First-principles data

DFT (r2SCAN) predicts that SnNbO4 in Cm has a maximum thickness-shear-mode (TSM) coupling coefficient k² of 3.9 %, a largest effective e31 of a substrate-clamped film of 2.19 C m⁻² and a maximum thin-film energy harvesting figure of merit of 14.6 GPa.
DFT (r2SCAN) predicts that bismuth vanadate in C2, No. 5 has a maximum thickness-shear-mode (TSM) coupling coefficient k² of 34.1 %, a largest effective e31 of a substrate-clamped film of 1.76 C m⁻² and a maximum thin-film energy harvesting figure of merit of 32.2 GPa.
r2SCAN+U and HSE06 gives FeGa2(PO4)3 in C2, No. 5 a maximum thickness-shear-mode (TSM) coupling coefficient k² of 3.9 %, a largest effective e31 of a substrate-clamped film of 0.28 C m⁻² and a maximum thin-film energy harvesting figure of merit of 1.5 GPa.
r2SCAN and HSE06 gives La3BeCrS7 in P63 a maximum thickness-shear-mode (TSM) coupling coefficient k² of 6.9 %, a largest effective e31 of a substrate-clamped film of 0.63 C m⁻² and a maximum thin-film energy harvesting figure of merit of 2.7 GPa.
DFT (r2SCAN) predicts that Zn2TaN3 in Cmc21, No. 36 has a maximum thickness-shear-mode (TSM) coupling coefficient k² of 3.4 %, a largest effective e31 of a substrate-clamped film of 0.75 C m⁻² and a maximum thin-film energy harvesting figure of merit of 4.9 GPa.
DFT (r2SCAN) predicts that Bi2OS2 in Cmc21, No. 36 has a maximum thickness-shear-mode (TSM) coupling coefficient k² of 14.0 %, a largest effective e31 of a substrate-clamped film of 1.23 C m⁻² and a maximum thin-film energy harvesting figure of merit of 4.8 GPa.
DFT (r2SCAN) predicts that phospham in P212121, No. 19 has a maximum thickness-shear-mode (TSM) coupling coefficient k² of 1.2 %, a largest effective e31 of a substrate-clamped film of 0.42 C m⁻² and a maximum thin-film energy harvesting figure of merit of 2.7 GPa.
DFT (r2SCAN) gives SrCu2GeSe4 in Ama2, No. 40 a maximum thickness-shear-mode (TSM) coupling coefficient k² of 0.8 %, a largest effective e31 of a substrate-clamped film of 0.26 C m⁻² and a maximum thin-film energy harvesting figure of merit of 0.61 GPa.
r2SCAN+U and HSE06 predicts that lanthanum chromium borate in R32, No. 155 has a maximum thickness-shear-mode (TSM) coupling coefficient k² of 9.0 %, a largest effective e31 of a substrate-clamped film of 1.34 C m⁻² and a maximum thin-film energy harvesting figure of merit of 19.0 GPa.
DFT (r2SCAN) gives thallium nitrite in P3121, No. 152 a maximum thickness-shear-mode (TSM) coupling coefficient k² of 1.3 %, a largest effective e31 of a substrate-clamped film of 0.24 C m⁻² and a maximum thin-film energy harvesting figure of merit of 0.34 GPa.
DFT (r2SCAN) predicts that YInWO6 in P42nm, No. 102 has a maximum thickness-shear-mode (TSM) coupling coefficient k² of 0.6 %, a largest effective e31 of a substrate-clamped film of 0.50 C m⁻² and a maximum thin-film energy harvesting figure of merit of 1.3 GPa.
r2SCAN+U and HSE06 gives GaAl2VO6 in R3, No. 146 a maximum thickness-shear-mode (TSM) coupling coefficient k² of 5.3 %, a largest effective e31 of a substrate-clamped film of 0.97 C m⁻² and a maximum thin-film energy harvesting figure of merit of 8.0 GPa.
r2SCAN+rVV10 and r2SCAN gives CsSmGeS4 in P212121 a maximum thickness-shear-mode (TSM) coupling coefficient k² of 0.1 %, a largest effective e31 of a substrate-clamped film of 0.04 C m⁻² and a maximum thin-film energy harvesting figure of merit of 0.03 GPa.
r2SCAN+rVV10 and r2SCAN gives Bi3GaS6 in Cmc21, No. 36 a maximum thickness-shear-mode (TSM) coupling coefficient k² of 13.1 %, a largest effective e31 of a substrate-clamped film of 2.05 C m⁻² and a maximum thin-film energy harvesting figure of merit of 6.3 GPa.
r2SCAN+rVV10 and r2SCAN gives AgAlGeSe4 in I-4, No. 82 a maximum thickness-shear-mode (TSM) coupling coefficient k² of 1.0 %, a largest effective e31 of a substrate-clamped film of 0.15 C m⁻² and a maximum thin-film energy harvesting figure of merit of 0.29 GPa.
r2SCAN+U and HSE06 gives Sr3HfV2O9 in C2 a maximum thickness-shear-mode (TSM) coupling coefficient k² of 7.2 %, a largest effective e31 of a substrate-clamped film of 1.67 C m⁻² and a maximum thin-film energy harvesting figure of merit of 5.3 GPa.